Computed values

DFT-PBE predicts that BaBi2 in P6/mmm (on the lattice of BaSb2) has a D(E) averaged from about 0.2 eV below to about 0.2 eV above E$_F$ of 0.574 states/eV per atom.

DFT-PBEsol gives ThSbTe in P4/nmm, #129 (under biaxial strain of +2% in the (100) plane, other dimensions fixed) (remark: doubtful) a D(E) averaged from about 0.2 eV below to about 0.2 eV above E$_F$ of 0.505 states/eV per atom.

DFT-r2SCAN predicts that ZrRuSi4 in Amm2 (remark: doubtful) has a D(E) averaged from about 0.2 eV below to about 0.2 eV above E$_F$ of 0.116 states/eV per atom.

DFT-PBEsol gives NiLaBN in P4/nmm, #129 a D(E) averaged from about 0.2 eV below to about 0.2 eV above E$_F$ of 0.427 states/eV per atom.

DFT (LDA) predicts that α-MnTe in P63/mmc (+0.8% biaxial strain in the (0001) plane) (remark: doubtful) has a D(E) averaged from about 0.2 eV below to about 0.2 eV above E$_F$ of 0.725 states/eV per atom.

rev-vdW-DF2 predicts that SnCdSSe in Pm (-3% biaxial strain in the (001) plane) has a D(E) averaged from about 0.2 eV below to about 0.2 eV above E$_F$ of 0.146 states/eV per atom, a total energy per atom referenced to zero strain of 13.98 meV atom⁻¹ and a mean biaxial stress (tension positive) of -3.658 GPa.

DFT-PBEsol predicts that Ag$_6$CTe in P$\bar{6}$m2, #187 has a D(E) averaged from about 0.2 eV below to about 0.2 eV above E$_F$ of 0.270 states/eV per atom.

DFT-PBEsol predicts that ZrPbNAs in P3m1, #156 has a D(E) averaged from about 0.2 eV below to about 0.2 eV above E$_F$ of 0.406 states/eV per atom and a Fermi-surface average of v$_F$ of 7.352 10⁵ m/s.

DFT-PBEsol predicts that tetragonal molybdenum dioxide has a D(E) averaged from about 0.2 eV below to about 0.2 eV above E$_F$ of 0.534 states/eV per atom, an electron spin polarization in an energy window around E$_F$ of 31.57 % and a max. atomic spin moment m$_s$ of 1.655 μ_B.

DFT-PBE predicts that TaSi$_3$C$_2$Ge$_2$ in P3m1, #156 has a D(E) averaged from about 0.2 eV below to about 0.2 eV above E$_F$ of 0.363 states/eV per atom.

PBE+rVV10L gives 1T-vanadium ditelluride (+3% [0001] uniaxial strain) a D(E) averaged from about 0.2 eV below to about 0.2 eV above E$_F$ of 0.679 states/eV per atom, a Fermi-surface average of v$_F$ of 3.277 10⁵ m/s, an electron spin polarization in an energy window around E$_F$ of 0.37 % and a max. atomic spin moment m$_s$ of 0.715 μ_B.

RPBE gives Mn$_2$La$_2$N$_3$Cl$_3$ in P$\bar{6}$m2, #187 (in the unit cell of In$_2$Mn$_2$N$_3$Cl$_3$) a D(E) averaged from about 0.2 eV below to about 0.2 eV above E$_F$ of 0.195 states/eV per atom, an electron spin polarization in an energy window around E$_F$ of 63.92 % and a max. atomic spin moment m$_s$ of 3.963 μ_B.

DFT-PBEsol predicts that ordered ZrSi$_{0.5}$Ge$_{0.5}$ in C2/m, #12 has a D(E) averaged from about 0.2 eV below to about 0.2 eV above E$_F$ of 0.417 states/eV per atom and a Fermi-surface average of v$_F$ of 4.066 10⁵ m/s.

DFT-PBEsol predicts that Ni$_2$PdFe$_2$Mn in Cm, #8 (under biaxial strain of +2.4% in the (001) plane) has a D(E) averaged from about 0.2 eV below to about 0.2 eV above E$_F$ of 0.804 states/eV per atom, an electron spin polarization in an energy window around E$_F$ of -22.08 %, a max. atomic spin moment m$_s$ of 3.323 μ_B, a total energy per atom referenced to zero strain of 10.42 meV atom⁻¹ and a mean biaxial stress (tension positive) of 5.547 GPa.

DFT-PBE gives beta-strontium disilicide in I4$_1$/amd, #141 a D(E) averaged from about 0.2 eV below to about 0.2 eV above E$_F$ of 0.294 states/eV per atom.

DFT (LDA) predicts that BAlSb$_2$ in P3m1, #156 has a D(E) averaged from about 0.2 eV below to about 0.2 eV above E$_F$ of 0.075 states/eV per atom.

DFT-PBE predicts that ordered Si$_{0.5}$Ge$_{0.5}$ in P6$_3$/mmc, #194 has a D(E) averaged from about 0.2 eV below to about 0.2 eV above E$_F$ of 0.354 states/eV per atom and a Fermi-surface average of v$_F$ of 11.41 10⁵ m/s.

optB88-vdW predicts that CoIrRuW in Pmmm, #47 (+1.5% [100] uniaxial strain) has a D(E) averaged from about 0.2 eV below to about 0.2 eV above E$_F$ of 0.549 states/eV per atom, a Fermi-surface average of v$_F$ of 4.606 10⁵ m/s, a total energy per atom referenced to zero strain of 3.251 meV atom⁻¹ and a stress along the uniaxial loading direction (positive for tension) of 4.955 GPa.

DFT-PBE predicts that PbAu$_2$Sb$_2$ in Cmcm, #63 has a D(E) averaged from about 0.2 eV below to about 0.2 eV above E$_F$ of 0.524 states/eV per atom.

DFT-PBE predicts that cubic lanthanum trihydride (remark: doubtful) has a D(E) averaged from about 0.2 eV below to about 0.2 eV above E$_F$ of 0.023 states/eV per atom.

DFT-r2SCAN predicts that MoTiSi in P$\bar{6}$2m, #189 has a D(E) averaged from about 0.2 eV below to about 0.2 eV above E$_F$ of 0.841 states/eV per atom.

LAK gives NiCoSi$_4$ in P4/mmm, #123 a D(E) averaged from about 0.2 eV below to about 0.2 eV above E$_F$ of 0.181 states/eV per atom.

DFT-r2SCAN gives InZr$_2$B in P6$_3$/mmc, #194 (in the unit cell of Zr$_2$InC) a D(E) averaged from about 0.2 eV below to about 0.2 eV above E$_F$ of 0.581 states/eV per atom.

Experimentally, Pt (Fm-3m) has a shear modulus of 61 GPa (polycrystal, 291 K, pure, cast), a Young's modulus of 168 GPa (fcc), a C11 of 347 GPa (fcc) and a C12 of 251 GPa (cubic, single crystal, 298 K). DFT-PBE predicts that fcc platinum has a D(E) averaged from about 0.2 eV below to about 0.2 eV above E$_F$ of 1.879 states/eV per atom, a Fermi-surface average of v$_F$ of 4.055 10⁵ m/s, an isotropic shear modulus μ (Hill approximation) of 54.94 GPa, a modulus of elasticity (Hill average) of 153.6 GPa, an elastic stiffness coefficient c$_{11}$ of 309.3 GPa and an elastic stiffness coefficient c$_{12}$ of 221.2 GPa.